Calculated properties

dhcp Al (P63/mmc), +1% biaxial strain in the (0001) plane | CHGNet 0.3.0 (machine-learned potential) | energy relative to the unstrained cell 0.459 meV/atom | mean in-plane stress, positive in tension 0.307 GPa
Cu2O (Pn-3m), -0.75% biaxial strain in the (001) plane | BLYP | energy relative to the unstrained cell 0.296 meV/atom | mean in-plane stress, positive in tension -0.443 GPa
CdGeS<sub>2</sub> (I4/mcm), +2.25% [001] uniaxial strain | DFT (LDA) (remark: doubtful: it includes the strain energy of another functional's geometry) | energy relative to the unstrained cell 9.773 meV/atom
cubic perovskite SrNbO<sub>3</sub> (Pm-3m), -1.5% [110] uniaxial strain | DFT-PBE | energy relative to the unstrained cell 1.645 meV/atom | uniaxial stress, positive in tension -2.678 GPa
Al2SbAs (R3m), -2.4% biaxial strain in the (0001) plane, other dimensions held | PET-OMat-S (machine-learned potential) | energy relative to the unstrained cell 13.88 meV/atom | mean in-plane stress, positive in tension -3.623 GPa
CsRbGe<sub>2</sub>Cl<sub>6</sub> (Pm), +0.8% [100] uniaxial strain | DFT-PBEsol | energy relative to the unstrained cell -0.031 meV/atom | uniaxial stress, positive in tension 0.117 GPa
ordered Al0.5In0.5GaS3 (R3), uniaxial [11-20] strain of -1.5% | PBE+D3 | energy relative to the unstrained cell 1.281 meV/atom | uniaxial stress, positive in tension -1.486 GPa
Mg<sub>7</sub>PbSe<sub>6</sub>Te<sub>2</sub> (Amm2), uniaxial ε_[001] = +2.4%, ε<sub>⊥</sub> = 0 | PBE+D3(BJ) | energy relative to the unstrained cell 2.605 meV/atom | uniaxial stress, positive in tension 1.182 GPa
Ga<sub>3</sub>Al<sub>3</sub>AsP<sub>5</sub> (P1), strained +3% in shear between [100] and [001] | PET-OMat-S (machine-learned potential) | energy relative to the unstrained cell 3.518 meV/atom | shear stress 1.772 GPa
InAlAsSb (Pmm2), (100) plane strained biaxially by +1.5% | DFT-PBE | energy relative to the unstrained cell 3.648 meV/atom | mean in-plane stress, positive in tension 1.362 GPa
Pb<sub>2</sub>SSe (R-3m), (10-10) plane strained biaxially by +2.4% | DFT-PBE | energy relative to the unstrained cell 8.256 meV/atom | mean in-plane stress, positive in tension 1.890 GPa
Mo<sub>5</sub>Ag (P2/m), -1% [001] uniaxial strain | EAM (force field) | energy relative to the unstrained cell 1.386 meV/atom | uniaxial stress, positive in tension -2.748 GPa